An In atom (bonded to 5 O; 3.59 Å from the defect) at an O vacancy holding two H (charge 0; as two H on metals; the missing O was bonded to 2 In and 1 Zn; nearest metals In at 2.0 Å, Zn at 2.1 Å, In at 2.1 Å, Zn at 3.6 Å and Zn at 3.6 Å) in reduced-density amorphous InGaZnO4 (ρ = 5.53 g cm⁻³) was studied in DFT-r2SCAN (remark: such values missed their lab check, which had only other elements; a learned potential made the glass; the sign means little, as η is near 1), where its nuclear quadrupole interaction constant C_Q(¹¹⁵In) equals -49 MHz and its asymmetry parameter η of the electric field gradient tensor equals 0.92.